Calculated properties

Q: What does DFT-r2SCAN give for trigonal LiBaGaF6 (P312)?
A: The formation energy is -3.44 eV/atom.